Crystal  Symmetry  Method  K$_{0}$ [GPa]
As$_{3}$Be$_{4}$K  P4/mmm  PET-MAD-S 1.6 (machine-learned potential)  48